First-principles data

crystal; symmetry; case; theory; remark; result
Sr3Mg3Sn2O; No. 1; -; DFT-PBEsol; -; "density 4.244 g cm⁻³; mean nearest-neighbour (NN) spacing 2.476 angstrom; lattice constant a 5.653 angstrom; cell parameter along the b axis 6.704 angstrom; unit-cell edge length c 6.898 angstrom; average distance between each Sr atom and its closest neighbour 2.627 angstrom"
TiVCSi; No. 25; neutral Va_Ti (4-fold site), pure-element reservoirs, 32-atom supercell; DFT-PBEsol; -; E_f 3.66 eV
CaAgCuSi2; No. 119; (100) face, 8.2 Å slab; DFT-PBEsol; -; calculated band gap E_g 0.00 eV
4H-Ge; P63/mmc; Ti substituting for Ge (site 2 of 2), 1 in 32; HSEsol+SOC; -; "calculated largest energy gap near the Fermi level 0.574 eV; calculated ε(lowest unoccupied) − ε(highest occupied) 0.574 eV"
InSnSe3; No. 2; -; DFT (r2SCAN); -; calculated band gap E_g 0.00 eV
cubic CaZrF6; Fm-3m; (001) surface, 12.8 Å film; DFT (LDA); -; E_vac − E_VBM 9.72 eV
In3Ga3P2As4; No. 1; neutral V_As (site 3 of 4), pure-element reservoirs, 24-atom supercell; DFT (LDA); doubtful: it includes the strain energy of another functional's geometry; E_f 2.24 eV
monoclinic zinc tungsten oxide; -; Sc_Zn, 1/4 substitution; hybrid DFT (HSE06); -; "lattice constant a 4.730 angstrom; cell parameter along the b axis 5.727 angstrom; unit-cell edge length c 4.952 angstrom; mean dopant–neighbour distance over the 6 closest atoms 2.115 angstrom; relative variation of the volume per atom 1.206 %"
HfTi3Ni3Si5; No. 6; neutral Si_Ti (next to 3 Ni, 7 Si and 2 Ti), pure-element reservoirs, 24-atom supercell; r2SCAN+SOC; doubtful: it includes the strain energy of another functional's geometry; E_f -0.08 eV
ScZn2Ga; No. 123; Ge_Ga, dopant: Ge, 12.5%; DFT-PBEsol; -; DOS within ~0.4 eV of E_F 0.507 states/eV per atom
ScPd5S; P4/mmm; neutral Pd vacancy (11-fold site), 28-atom cell; rev-vdW-DF2; -; DOS within ~0.4 eV of E_F 0.436 states/eV per atom
TiNb4C4; No. 87; -; r2SCAN+SOC; -; DOS within ~0.2 eV of E_F 0.450 states/eV per atom